Formula  Space group  Theory  Wulff shape elongation  ECS flatness  Area fraction of the dominant facet family in the Wulff shape [%]  Weighted surface energy of the Wulff shape [J m⁻²]  E_f of a 5 nm nanoparticle [eV/atom]  Sphericity of the Wulff shape
Bi1 Cs4 Nb1 O3 Rb1  Pca21  r2SCAN+rVV10  1.16  1.01  28  0.22  -1.505  0.93